r2SCAN gives BaAgAl6 [P4/mmm] a shear modulus G of 36.5 GPa, an elastic modulus (E) of 91.9 GPa, a Poisson's ratio ν of 0.26, a ρ of 3.93 g/cm³, a bulk modulus (K) of 62.6 GPa and a universal anisotropy index A^U of 0.19. r2SCAN gives Ag4Zn3In [Immm] a shear modulus G of 21.2 GPa, an elastic modulus (E) of 59.0 GPa, a Poisson's ratio ν of 0.39, a ρ of 9.16 g/cm³, a bulk modulus (K) of 90.0 GPa and a universal anisotropy index A^U of 9.1. r2SCAN predicts that LiSbS2 [R-3] has a shear modulus G of 15.6 GPa, an elastic modulus (E) of 38.1 GPa, a Poisson's ratio ν of 0.22, a ρ of 3.60 g/cm³, a bulk modulus (K) of 22.2 GPa and a universal anisotropy index A^U of 0.48. r2SCAN gives InNbTeO5(TeO3) [Pca21] a shear modulus G of 41.1 GPa, an elastic modulus (E) of 105 GPa, a Poisson's ratio ν of 0.27, a ρ of 6.10 g/cm³, a bulk modulus (K) of 74.7 GPa and a universal anisotropy index A^U of 0.81. r2SCAN predicts that HfMn3Rh4 [Im-3m] has a shear modulus G of 86.6 GPa, an elastic modulus (E) of 225 GPa, a Poisson's ratio ν of 0.30, a ρ of 10.6 g/cm³, a bulk modulus (K) of 185 GPa and a universal anisotropy index A^U of 0.13. r2SCAN+rVV10 predicts that C12H8BrFO [Cc] has a shear modulus G of 3.2 GPa, an elastic modulus (E) of 8.8 GPa, a Poisson's ratio ν of 0.38, a ρ of 1.80 g/cm³, a bulk modulus (K) of 11.6 GPa and a universal anisotropy index A^U of 2.0. r2SCAN gives ZrBe13 [Fm-3c] a shear modulus G of 141 GPa, an elastic modulus (E) of 308 GPa, a Poisson's ratio ν of 0.10, a ρ of 2.77 g/cm³, a bulk modulus (K) of 127 GPa and a universal anisotropy index A^U of 0.04. As measured, it has a shear modulus of 131 GPa (D2_3), a Young's modulus of 324 GPa (ceramic, 298 K), a density of 2.72 g/cm³ (X-ray) and a bulk modulus of 122 GPa (D2_3). r2SCAN gives ScPd6In5 [Cmmm] a shear modulus G of 37.4 GPa, an elastic modulus (E) of 103 GPa, a Poisson's ratio ν of 0.37, a ρ of 9.98 g/cm³, a bulk modulus (K) of 133 GPa and a universal anisotropy index A^U of 2.1. r2SCAN predicts that Hf3MnCo2 [P4/mmm] has a shear modulus G of 78.9 GPa, an elastic modulus (E) of 203 GPa, a Poisson's ratio ν of 0.29, a ρ of 12.5 g/cm³, a bulk modulus (K) of 158 GPa and a universal anisotropy index A^U of 0.19. r2SCAN gives Mg3Rh3Ga [Cmmm] a shear modulus G of 56.7 GPa, an elastic modulus (E) of 144 GPa, a Poisson's ratio ν of 0.27, a ρ of 6.60 g/cm³, a bulk modulus (K) of 106 GPa and a universal anisotropy index A^U of 0.09. r2SCAN predicts that Ba3Nb5O15 [P4/mbm] has a shear modulus G of 98.8 GPa, an elastic modulus (E) of 249 GPa, a Poisson's ratio ν of 0.26, a ρ of 5.82 g/cm³, a bulk modulus (K) of 169 GPa and a universal anisotropy index A^U of 0.38. r2SCAN gives In6S7 [P21/m] a shear modulus G of 22.3 GPa, an elastic modulus (E) of 57.2 GPa, a Poisson's ratio ν of 0.29, a ρ of 4.98 g/cm³, a bulk modulus (K) of 43.6 GPa and a universal anisotropy index A^U of 0.56.